Calculated properties

At the r2SCAN+rVV10 level, the band of the bend of OH bonded to Ga and In (the 3rd highest in wavenumber of 4 such; 2 modes per cell) at the reacting site before the step O-H* + O-AlCl2* → (O)2AlCl* + HCl (earlier: AlCl3 monomer binds at O-H and loses Cl as HCl) on amorphous InGaZnO4 slab bearing 6.9 OH per square nanometer of surface (1.2 nm² surface cell) (remark: such values missed their lab check in r2SCAN+rVV10; one small patch, and a learned potential made the glass; other bonds also changed, which the equation doesn't show) shows a harmonic vibrational frequency (intensity-weighted average) of 849 cm-1 and a harmonic frequency with H replaced by D of 630 cm-1. At the HSE06 at r2SCAN's lattice level, the N_O–N_O center in rutile GeO2 (P42/mnm) (charge -1, C1 symmetry, local vibrational mode: the 2nd highest of 2, mainly a stretch of Ge-N) (remark: its lab check passed, but had no case like this; may lie within the host's longitudinal optical band) shows a ν_harm of 875 cm-1.